First-principles data

GaSb, interstitial vanadium diffusion, singly positive, unpaired electrons: 4
functional: r2SCAN meta-GGA
remark: In r2SCAN, at the lowest form, a mostly filled level lies 0.12 eV above the host's conduction edge, so with that method's gap the defect may not hold this charge there
3D migration barrier: 0.73 eV

Ca2Fe7O11 in C2/m, (110) surface, ending in O over FeO (out of FeO2) and O, from the bulk band edges
functional: HSE06 hybrid DFT
electron affinity χ: 3.9 eV

orthorhombic Zn₂MgS₃ in #36, (110) face, MgZnS₂ termination above Zn₂S₂, from the bulk band edges
functional: HSE06 hybrid DFT
electron affinity χ: 2.9 eV

orthorhombic Ni₂MgO₃ in #71, (010) face, Ni2MgO3 termination above Ni2MgO3, from the bulk band edges
functional: r2SCAN+U
ionization potential (IP): 5.2 eV

hexagonal VS₂ in #187
functional: r2SCAN+rVV10
single-layer electron affinity: 5.82 eV
net magnetisation M of the isolated layer: 1 μB per formula unit
layer thickness d (between outermost atomic centres): 2.96 Å
layer strain upon isolation from the bulk: 0.0 %
interlayer spacing in the crystal: 6.60 Å
minimum interlayer atom–atom distance: 3.64 Å

alpha-quartz SiO2 in P3221, B on Si's site next to interstitial F
functional: PBE0
remark: B_Si–F_i(-2) is lower with its parts further apart; B_Si–F_i can rearrange into a lower defect
(−/2−) defect level above the top of the valence band: 4.56 eV

YIr3B2 in P6/mmm, (10-10) surface, ending in B over 2 Ir
functional: r2SCAN meta-GGA
work function: 5.3 eV

Sr2Sc2(B2O5)(BO3)2 in P-1, Sr vacancy
functional: HSE06 hybrid DFT
(0/−) defect level above the top of the valence band: 0.60 eV
(0/−) defect level below the bottom of the conduction band: 5.87 eV
(−/2−) defect level above the top of the valence band: 1.23 eV
(−/2−) defect level below the bottom of the conduction band: 5.23 eV

monoclinic ScSr₃P₃ in #14, zirconium-on-scandium substitution, in the growth that favours it most
functional: r2SCAN+rVV10 with HSE06 band edges
formation energy at the VBM for charge state +1: -0.93 eV
formation energy at the VBM for charge state 0: 0.72 eV
formation energy at the VBM for charge state -1: 3.06 eV

orthorhombic VTaO₅ in #62, (101) face, half a plane of O termination above Ta, from the bulk band edges
functional: HSE06 hybrid DFT
electron affinity χ: 6.4 eV

tetragonal Ga₂Pd₅Y in #139, (101) face, Pd termination above Pd and Ga and, on the other side, Pd termination above Ga, Pd and Y
functional: r2SCAN meta-GGA
averaged surface energy E_surf: 1.47 J/m2
average tensile surface stress (τ11 + τ22)/2: 1.7 N/m

monoclinic As₂Se₃, hydrogen at an interstitial site
functional: r2SCAN+rVV10 with HSE06 band edges
(+/−) defect level above the top of the valence band: 1.07 eV
(+/−) defect level below the bottom of the conduction band: 0.93 eV